- an O vacancy near the interface of SiO2 on the polar faces of Al0.25Ga0.75N, 1.4 Å into the amorphous SiO2 from interface 1, the metal face, (0001), of Al0.25Ga0.75N against SiO2, at a site bonded to 1 Ga + 2 Si: r2SCAN meta-GGA (remark: one site in one model; shallow levels aren't counted; includes a wider rearrangement of the stack; the carrier is trapped on other atoms nearby) stable charge with the Fermi level at the VBM of Al0.25Ga0.75N 2 e, stable charge with the Fermi level at the CBM of Al0.25Ga0.75N -2 e